Computed values

Compound, System, Method, Remark, Result
single gas-phase pair of neutral Ta and Pb atoms, "lowest-energy state found, zero impact parameter, as a function of c.m. collision energy", scalar-relativistic CCSD(T), not checked against measurements, closest-approach distance at 300 eV 1.030 Å
single gas-phase pair of neutral Re and Ir atoms, "lowest-energy state found, zero impact parameter, as a function of c.m. collision energy", scalar-relativistic MP2, "not checked against measurements; lacks spin-orbit coupling, which matters here", closest-approach distance at 30 eV 1.429 Å